Task: estimate the rev-vdW-DF2 result for SiHCl adsorbed on Ni(111) (remark: some starts fell apart, so it may be short-lived).
Answer: Bader net charge Q<sub>ads</sub> 0.29 e, adsorption-induced work function change at a coverage of one adsorbate per 0.85 nm² -0.17 eV and highest harmonic wavenumber of the adsorbate 2112 cm^-1

Q: What does rev-vdW-DF2 give for Ti(CH3CH(CH3)O)3N adsorbed on N/Ti-terminated TiN(100)?
A: The Bader net charge Q<sub>ads</sub> is -1.32 e, the adsorption-induced work function change at a coverage of one adsorbate per 1.34 nm² is -0.06 eV and the highest harmonic wavenumber of the adsorbate is 3021 cm^-1.

Task: estimate the r2SCAN+rVV10 result for AlCl3 on an a-Ta2O5 surface with an OH density of 4.7 nm⁻² (molecularly adsorbed at 0.79 per nm²) (remark: partly dissociated, with a bond stretched by over 18%; one small patch, and a learned potential made the glass; the surface is metastable, as it has a lower form).
Answer: sum of the net atomic Bader charges over the adsorbate 0.15 e and shift in the local vacuum level above the surface upon adsorption 0.95 eV

Q: What does rev-vdW-DF2 give for CH<sub>3</sub>C(C)CH<sub>3</sub> on W(110)?
A: The Bader net charge Q<sub>ads</sub> is -0.99 e, the adsorption-induced work function change at a coverage of one adsorbate per 1.14 nm² is -0.45 eV and the highest harmonic wavenumber of the adsorbate is 3006 cm^-1.

Task: estimate the rev-vdW-DF2 result for SiCl surface species on an MoSi<sub>2</sub>(112) slab (tetragonal, Si-terminated) (remark: the surface itself rearranges).
Answer: Bader net charge Q<sub>ads</sub> -0.15 e, adsorption-induced work function change at a coverage of one adsorbate per 1.24 nm² 0.18 eV and highest harmonic wavenumber of the adsorbate 514 cm^-1

Q: What does r2SCAN+rVV10 give for Sn(NMe2)4 adsorbed on bare AlN(10-10) (coverage 0.59 per nm², intact) (remark: at best metastable, as a reacted form is lower in r2SCAN+rVV10)?
A: The sum of the net atomic Bader charges over the adsorbate is -0.42 e and the shift in the local vacuum level above the surface upon adsorption is -0.54 eV.

Q: What does rev-vdW-DF2 give for CH3CH2CH2CH adsorbed on Mo(110)?
A: The Bader net charge Q<sub>ads</sub> is -0.78 e, the adsorption-induced work function change at a coverage of one adsorbate per 1.12 nm² is -0.62 eV and the highest harmonic wavenumber of the adsorbate is 3015 cm^-1.

Q: What does rev-vdW-DF2 give for AlHCl/IrAl(110) with mixed Al/Ir termination (remark: a bond is so stretched that an adsorbate may be little more than its pieces)?
A: The Bader net charge Q<sub>ads</sub> is 1.01 e, the adsorption-induced work function change at a coverage of one adsorbate per 1.02 nm² is 0.13 eV and the highest harmonic wavenumber of the adsorbate is 1969 cm^-1.

Q: What does rev-vdW-DF2 give for CH<sub>3</sub>CCHCCH<sub>2</sub>/NiAl(110) with mixed Al/Ni termination?
A: The Bader net charge Q<sub>ads</sub> is -1.63 e, the adsorption-induced work function change at a coverage of one adsorbate per 0.94 nm² is -0.55 eV and the highest harmonic wavenumber of the adsorbate is 3020 cm^-1.

Q: What does rev-vdW-DF2 give for CH<sub>2</sub>(ads) on HfSi(210) (Si-term., b < c < a)?
A: The Bader net charge Q<sub>ads</sub> is -1.20 e, the adsorption-induced work function change at a coverage of one adsorbate per 1.07 nm² is -0.19 eV and the highest harmonic wavenumber of the adsorbate is 2883 cm^-1.

Q: What does r2SCAN+rVV10 give for OH/α-cristobalite SiO<sub>2</sub>(101) with 4.9 F nm⁻² (molecularly adsorbed at 0.61 per nm²)?
A: The sum of the net atomic Bader charges over the adsorbate is -0.02 e, the shift in the local vacuum level above the surface upon adsorption is -0.24 eV and the absolute net spin population of the adsorbate from Hirshfeld analysis is 0.94 μ_B.

Q: What does rev-vdW-DF2 give for Rh(cyclo[CCHCHCHCH])(cod) adsorbed on Rh(211) (cod: 1,5-cyclooctadiene)?
A: The Bader net charge Q<sub>ads</sub> is -0.21 e, the adsorption-induced work function change at a coverage of one adsorbate per 1.78 nm² is -0.84 eV and the highest harmonic wavenumber of the adsorbate is 3103 cm^-1.

Task: estimate the rev-vdW-DF2 result for Ta(CH<sub>3</sub>)NCl<sub>2</sub>/ε-TaN(10-11) (N-terminated surface).
Answer: Bader net charge Q<sub>ads</sub> -0.98 e, adsorption-induced work function change at a coverage of one adsorbate per 1.12 nm² 0.11 eV and highest harmonic wavenumber of the adsorbate 2992 cm^-1

Task: estimate the rev-vdW-DF2 result for H adatom on Ni/Si-terminated NiSi(111).
Answer: Bader net charge Q<sub>ads</sub> -0.62 e, adsorption-induced work function change at a coverage of one adsorbate per 1.16 nm² -0.01 eV and highest harmonic wavenumber of the adsorbate 2036 cm^-1

Task: estimate the rev-vdW-DF2 result for CCCC/CoAl(110) with mixed Al/Co termination.
Answer: Bader net charge Q<sub>ads</sub> -2.10 e, adsorption-induced work function change at a coverage of one adsorbate per 0.91 nm² 0.11 eV and highest harmonic wavenumber of the adsorbate 1616 cm^-1

Q: What does rev-vdW-DF2 give for Ir(CH<sub>2</sub>CCH<sub>2</sub>)(CO)<sub>3</sub> on Ir(211) (remark: some starts fell apart, so it may be short-lived)?
A: The Bader net charge Q<sub>ads</sub> is -0.35 e, the adsorption-induced work function change at a coverage of one adsorbate per 1.82 nm² is -0.06 eV and the highest harmonic wavenumber of the adsorbate is 3098 cm^-1.